Simulation summary

Compound  Space group  Method  Result
rhombohedral La₄GdSe₅  R3̄m, #166  r2SCAN+rVV10  mean Bader basin volume V_Bader of La 23.4 Å3; mean Bader basin volume V_Bader of Gd 18.7 Å3; mean Bader basin volume V_Bader of Se 32.2 Å3
monoclinic Ca₅CdO₆  C2/m, #12  HSE06  computed VBM–CBM gap 4.8 eV
hexagonal Mn₆Si₂B  P6̄2m, #189  r²SCAN  imaginary part of the interband dielectric function at 0.5 eV 45; imaginary part of the interband dielectric function at 0.75 eV 23; imaginary part of the interband dielectric function at 1 eV 25; imaginary part of the interband dielectric function at 1.25 eV 27; imaginary part of the interband dielectric function at 1.5 eV 24; imaginary part of the interband dielectric function at 2 eV 20
tetragonal Ti₂Ni₂AlBi  I4̄2d, #122  r2SCAN + spin-orbit coupling  r2SCAN band gap with spin-orbit coupling 0.59 eV
monoclinic MnSbS₂Br  C2/m, #12  r2SCAN+rVV10  shear elastic modulus 26.9 GPa; Young's modulus E 66.6 GPa; Poisson ratio 0.24; volumetric mass density 4.67 g/cc; K 40.6 GPa; A^U 0.36
BiFeSc2O6  R3  r2SCAN+U  average Bader charge of Bi 1.90 e; average Bader charge of Fe 1.91 e; average Bader charge of Sc 2.10 e; average Bader charge of O -1.33 e
tetragonal CrFe₂PtN  P4/mmm, #123  r²SCAN  N(EF) 0.47 per eV per atom
SrSnO3  P4/mbm  r²SCAN  ΔEf -2.5 eV per atom
orthorhombic PuAsOSe₂  Pccm, #49  r²SCAN  n(As 4p) per atom summed over filled states 2.5; barycentre of the filled part of the As 4p band referenced to the Fermi energy -4.06 eV; n(O 2p) per atom summed over filled states 4.7; barycentre of the filled part of the O 2p band referenced to the Fermi energy -4.78 eV; n(Se 4p) per atom summed over filled states 4.3; barycentre of the filled part of the Se 4p band referenced to the Fermi energy -3.23 eV
aragonite-type AmBO₃  -  r²SCAN  mean Bader basin volume V_Bader of Am 17.1 Å3; mean Bader basin volume V_Bader of B 1.5 Å3; mean Bader basin volume V_Bader of O 13.2 Å3
triclinic C₁₂H₁₃Br₂N₃Pd  P1̄, #2  r2SCAN+rVV10  mean Bader basin volume V_Bader of N 11.0 Å3; mean Bader basin volume V_Bader of H 6.2 Å3; mean Bader basin volume V_Bader of Pd 19.6 Å3; mean Bader basin volume V_Bader of C 10.4 Å3; mean Bader basin volume V_Bader of Br 36.3 Å3
tetragonal Mn₃Co₄Ge  I4/mmm, #139  r²SCAN  reflectivity at 450 nm 54 %; reflectivity at 550 nm 52 %; reflectivity at 633 nm 42 %; reflectivity at 650 nm 40 %
orthorhombic Ca₇Pt₂Au₂  Imm2, #44  r²SCAN  n(Pt 5d) per atom summed over filled states 9.5; barycentre of the filled part of the Pt 5d band referenced to the Fermi energy -3.00 eV; n(Au 5d) per atom summed over filled states 9.9; barycentre of the filled part of the Au 5d band referenced to the Fermi energy -4.91 eV
La4AsP2Te  P2/m  r2SCAN+rVV10  n(La 5d) per atom summed over filled states 2.0; n(La 4f) per atom summed over filled states 0.2; barycentre of the filled part of the La 4f band referenced to the Fermi energy -2.13 eV; n(As 4s) per atom summed over filled states 1.5; barycentre of the filled part of the As 4s band referenced to the Fermi energy -10.19 eV; n(As 4p) per atom summed over filled states 3.8
monoclinic K₄GeO₄ (potassium orthogermanate)  P2₁/c, #14  r²SCAN  bulk modulus K 37 GPa
Po2Se3  C2/m  r2SCAN+rVV10  colour parameter L* 87; a* (CIELAB colour) -1; b* coordinate in CIELAB colour space -1; C* (CIELAB color) 1